r2SCAN predicts that the (100) surface plane of eta-W3Fe3C has an E_surf of 3.25 J/m^2. r2SCAN+U predicts that the (-111) surface plane of NiAsO3 (P1, no. 1) (remark: may be polar) has an E_surf of 0.80 J/m^2. r2SCAN predicts that the (10-10) surface plane of Ba5Cr5O14 (P-3m1, no. 164) has an E_surf of 0.88 J/m^2. r2SCAN+rVV10 predicts that the (101) surface plane of HfZnAl2 (P4/mmm, no. 123) has an E_surf of 2.09 J/m^2. r2SCAN predicts that the (33-1) surface of MgHg2Te3 (Cc) has an E_surf of 0.22 J/m^2. r2SCAN predicts that the (112) surface plane of Ni6SiAs (Cmcm, no. 63) (treated as non-magnetic) has an E_surf of 1.91 J/m^2. r2SCAN+rVV10 predicts that the (111) surface of Au4HgIn3 (Pmm2) has an E_surf of 0.78 J/m^2. r2SCAN gives the (10-1) surface of SrLaMgRuO6 (Pc) an E_surf of 1.51 J/m^2. r2SCAN+rVV10 predicts that the (10-17) surface plane of Sr2PBr (R-3m, no. 166) has an E_surf of 0.55 J/m^2. r2SCAN+rVV10 predicts that the (103) surface plane of ordered BeTe0.75Se0.25 (I-42m, no. 121) has an E_surf of 0.79 J/m^2. r2SCAN predicts that the (221) surface of CsCl-type MnHg (Pm-3m) has an E_surf of 0.93 J/m^2. r2SCAN gives the (310) surface plane of zircon-type yttrium chromate(V) an E_surf of 0.72 J/m^2. r2SCAN predicts that the (100) surface of Rb2CdSnS4 (I-42m) has an E_surf of 0.25 J/m^2. r2SCAN gives the (103) surface plane of La5Bi4Se (Immm, no. 71) an E_surf of 0.65 J/m^2. r2SCAN+rVV10 gives the (10-13) surface plane of ordered GaSe0.5S0.5 (P3m1, no. 156) (remark: perhaps lowered by a distortion) an E_surf of 0.37 J/m^2. r2SCAN+rVV10 predicts that the (010) surface plane of MgBe2Te3 (Cmc21, no. 36) has an E_surf of 0.47 J/m^2. r2SCAN gives the (100) surface plane of rock-salt terbium monosulfide an E_surf of 0.67 J/m^2. PBEsol predicts that the (11-20) surface of TaGe2 (P6222) has an E_surf of 1.73 J/m^2. r2SCAN predicts that the (001) surface plane of VFe14Al (Cmmm, no. 65) has an E_surf of 2.41 J/m^2. r2SCAN gives the (010) surface plane of Mg3WN4 (Pmn21, no. 31) an E_surf of 1.23 J/m^2. r2SCAN gives the (02-21) surface of Pd20Te7 (R-3) an E_surf of 0.89 J/m^2. r2SCAN predicts that the (20-1) surface plane of BeSnAsP (Cc, no. 9) has an E_surf of 0.91 J/m^2. r2SCAN gives the (10-10) surface plane of CaZn4O5 (P3m1, no. 156) an E_surf of 0.87 J/m^2. r2SCAN predicts that the (100) surface of BaSrZr2O6 (Cmmm) has an E_surf of 1.19 J/m^2. r2SCAN+U gives the (01-12) surface plane of NiSnF6 (R-3, no. 148) (remark: may be polar) an E_surf of 1.58 J/m^2. r2SCAN gives the (11-20) surface plane of Ca2Pd6As3 (P-62m, no. 189) an E_surf of 1.07 J/m^2. r2SCAN+rVV10 predicts that the (210) surface plane of Th2Rh2Hg (P4/mbm, no. 127) has an E_surf of 1.59 J/m^2. r2SCAN predicts that the (101) surface of Li5AlO4 (Pmmn) has an E_surf of 0.91 J/m^2. r2SCAN predicts that the (100) surface plane of Ra2La2O5 (Cmce, no. 64) has an E_surf of 0.51 J/m^2. r2SCAN gives the (112) surface plane of CaCu4P3 (P4/mmm, no. 123) an E_surf of 0.90 J/m^2. r2SCAN predicts that the (201) surface plane of Sc5Tc (C2/m, no. 12) has an E_surf of 1.20 J/m^2. r2SCAN gives the (0001) surface plane of Cu8In (P-31m, no. 162) an E_surf of 1.11 J/m^2.